Computed values

Compound  Symmetry  Theory  Formation energy from the elements [eV atom⁻¹]
Ni-Cu compound Ni4Cu3  I4/mmm  r²SCAN  0.0
YCd2Al2  I4/mmm  r2SCAN+SOC  -0.2
C14H8Te2  P21/c  HSE06+D3(BJ)  0.1
KHgSe  C2/m  MACE-MPA-0 (machine-learned potential)  -0.7